Si(PO4)(OH) (C2/c, monoclinic) by DFT (r2SCAN) => EFG tensor eigenvalue V_zz for H 3.80 ×10²¹ V/m², η_Q(H) 0.16, magnitude of the H quadrupole coupling constant 0.262 MHz, maximum hydrogen nuclear quadrupole resonance (NQR) frequency 0.207 MHz, EFG tensor eigenvalue V_zz for Si 1.39 ×10²¹ V/m², η_Q(Si) 0.83
Y4Mg3Rh2 (P2/m) by DFT (r2SCAN) => EFG tensor eigenvalue V_zz for Rh 9.33 ×10²¹ V/m², η_Q(Rh) 0.77
AuSi (C2/m, monoclinic) by DFT (r2SCAN) => EFG tensor eigenvalue V_zz for Si -1.69 ×10²¹ V/m², η_Q(Si) 0.02
TlUH2Cl8 (P-1, triclinic) by r2SCAN+rVV10 => EFG tensor eigenvalue V_zz for Tl -9.32 ×10²¹ V/m², η_Q(Tl) 0.52, EFG tensor eigenvalue V_zz for H 2.34 ×10²¹ V/m², η_Q(H) 0.02, magnitude of the H quadrupole coupling constant 0.162 MHz, maximum hydrogen nuclear quadrupole resonance (NQR) frequency 0.122 MHz
LaAlS3 (P21/c) by DFT (r2SCAN) => EFG tensor eigenvalue V_zz for La 8.15 ×10²¹ V/m², η_Q(La) 0.60, magnitude of the La quadrupole coupling constant 40.6 MHz, maximum lanthanum nuclear quadrupole resonance (NQR) frequency 8.37 MHz, EFG tensor eigenvalue V_zz for Al 0.68 ×10²¹ V/m², η_Q(Al) 0.41
SrGdCoO4 (I4mm, tetragonal) by r2SCAN+U => EFG tensor eigenvalue V_zz for Sr -3.29 ×10²¹ V/m², η_Q(Sr) 0.01, magnitude of the Sr quadrupole coupling constant 24.3 MHz, maximum strontium nuclear quadrupole resonance (NQR) frequency 4.05 MHz, EFG tensor eigenvalue V_zz for Gd -13.8 ×10²¹ V/m², η_Q(Gd) 0.01
Zr3Cu4Sn4 (I-42m, tetragonal) by DFT (r2SCAN) => EFG tensor eigenvalue V_zz for Cu 0.66 ×10²¹ V/m², η_Q(Cu) 0.86, magnitude of the Cu quadrupole coupling constant 3.49 MHz, maximum copper nuclear quadrupole resonance (NQR) frequency 1.95 MHz
Ca2MgZn9 (R-3m, rhombohedral) by DFT (r2SCAN) => EFG tensor eigenvalue V_zz for Ca 0.25 ×10²¹ V/m², η_Q(Ca) 0.00, magnitude of the Ca quadrupole coupling constant 0.247 MHz, maximum calcium nuclear quadrupole resonance (NQR) frequency 0.053 MHz, EFG tensor eigenvalue V_zz for Mg 0.17 ×10²¹ V/m², η_Q(Mg) 0.00
BaPdTeO6 (P312, trigonal) by DFT (r2SCAN) => EFG tensor eigenvalue V_zz for O -12.5 ×10²¹ V/m², η_Q(O) 0.67, magnitude of the O quadrupole coupling constant 7.75 MHz, maximum oxygen nuclear quadrupole resonance (NQR) frequency 2.17 MHz
Li2Pt(OH)6 (P-3) by r2SCAN+rVV10 => EFG tensor eigenvalue V_zz for Li 0.029 ×10²¹ V/m², η_Q(Li) 0.00, magnitude of the Li quadrupole coupling constant 0.028 MHz, maximum lithium nuclear quadrupole resonance (NQR) frequency 0.014 MHz, EFG tensor eigenvalue V_zz for O -12.7 ×10²¹ V/m², η_Q(O) 0.77
C7H9ClN4O (P-1, triclinic) by r2SCAN+rVV10 => EFG tensor eigenvalue V_zz for O -12.5 ×10²¹ V/m², η_Q(O) 0.76, magnitude of the O quadrupole coupling constant 7.75 MHz, maximum oxygen nuclear quadrupole resonance (NQR) frequency 2.13 MHz, EFG tensor eigenvalue V_zz for Cl 3.09 ×10²¹ V/m², η_Q(Cl) 0.52
Cr2Ir (Fd-3m, cubic) by DFT (r2SCAN) => EFG tensor eigenvalue V_zz for Cr -6.43 ×10²¹ V/m², η_Q(Cr) 0.00, magnitude of the Cr quadrupole coupling constant 23.3 MHz, maximum chromium nuclear quadrupole resonance (NQR) frequency 11.7 MHz, EFG tensor eigenvalue V_zz for Ir 0.00 ×10²¹ V/m²
RbK2AmV2O8 (P-3m1, trigonal) by DFT (r2SCAN) => EFG tensor eigenvalue V_zz for Rb -2.65 ×10²¹ V/m², η_Q(Rb) 0.00, magnitude of the Rb quadrupole coupling constant 8.57 MHz, maximum rubidium nuclear quadrupole resonance (NQR) frequency 4.28 MHz, EFG tensor eigenvalue V_zz for K -1.00 ×10²¹ V/m², η_Q(K) 0.00
RbK2Te3 (Cmcm, orthorhombic) by r2SCAN+rVV10 => EFG tensor eigenvalue V_zz for Rb 1.61 ×10²¹ V/m², η_Q(Rb) 0.53, magnitude of the Rb quadrupole coupling constant 5.19 MHz, maximum rubidium nuclear quadrupole resonance (NQR) frequency 2.71 MHz, EFG tensor eigenvalue V_zz for K 1.26 ×10²¹ V/m², η_Q(K) 0.91
Zr2NiGeSi (C2/m, monoclinic) by DFT (r2SCAN) => EFG tensor eigenvalue V_zz for Ni 1.70 ×10²¹ V/m², η_Q(Ni) 0.94, magnitude of the Ni quadrupole coupling constant 6.65 MHz, maximum nickel nuclear quadrupole resonance (NQR) frequency 3.79 MHz, EFG tensor eigenvalue V_zz for Ge 10.4 ×10²¹ V/m², η_Q(Ge) 0.26
Ru2Rh2Pt (P-3m1, trigonal) by DFT (r2SCAN) => EFG tensor eigenvalue V_zz for Ru -0.43 ×10²¹ V/m², η_Q(Ru) 0.00, magnitude of the Ru quadrupole coupling constant 4.74 MHz, maximum ruthenium nuclear quadrupole resonance (NQR) frequency 1.42 MHz, EFG tensor eigenvalue V_zz for Rh 2.42 ×10²¹ V/m², η_Q(Rh) 0.00